LiGaO2 (space group Pna21) was studied in r²SCAN+rVV10, where its compression modulus equals 98 GPa.
Experiment gives Ca3Fe2Si3O12 (Ia-3d) a bulk modulus of 159 GPa (andradite, single crystal, isothermal, static compression). andradite (Ca3Fe2Si3O12) was studied in DFT-r2SCAN, where its compression modulus equals 155 GPa.
Within DFT-r2SCAN, α-BeH2 (space group Ibam) is found to have a compression modulus of 27 GPa.
In experiments on BaMgF4 (Cmc21), the bulk modulus is 60.65 GPa (orthorhombic, 293 K, adiabatic, Hill average of measured single-crystal constants, ultrasonic pulse). Within AM05, Reuss's bound, as under hydrostatic pressure, orthorhombic BaMgF4 (space group Cmc21, #36) is found to have a compression modulus of 55 GPa.